Relaxed structures from a DFT study of a free-standing 0.47 nm diameter [100] nanowire of HfSi2 (Cmcm); 4 atoms per repeat

They can include metastable forms, forms that only their symmetry keeps from distorting, and reference structures, such as a clean host or a free molecule. Many lattices were held, and may come from another functional.

A wire (1 Hf and 3 Si atoms), relaxed in PBEsol:
4
Lattice="3.6583 0 0 0 14.8 0 0 -7.4 12.8172" pbc="T F F"
Hf 0 3.7 4.818
Si 1.829 3.7 6.621
Si 0 2.279 7.098
Si 0 5.121 7.098

A wire (1 Hf and 3 Si atoms), relaxed in r2SCAN:
4
Lattice="3.6583 0 0 0 14.8 0 0 -7.4 12.8172" pbc="T F F"
Hf 0 3.7 4.801
Si 1.829 3.7 6.605
Si 0 2.296 7.114
Si 0 5.104 7.114

A wire (1 Hf and 3 Si atoms, net moment 1 μB), relaxed in r2SCAN:
4
Lattice="3.6583 0 0 0 14.8 0 0 -7.4 12.8172" pbc="T F F"
Hf 0 3.7 4.789
Si 1.829 3.7 6.578
Si 0 2.321 7.133
Si 0 5.079 7.134
